Computed values

formula, symmetry, method, result
cubic Rh7Au, "Fm-3m, No. 225", LDA, Poisson's ratio (Voigt–Reuss–Hill average) 0.297; polycrystalline longitudinal sound velocity 5.909 km/s; shear sound speed (polycrystalline) 3.176 km/s; elastic Debye temperature θ_D 441.3 K
rhombohedral MgAlInSiO6, "R3, No. 146", BEEF-vdW, calculated lowest direct band-gap energy E_dir 3.559 eV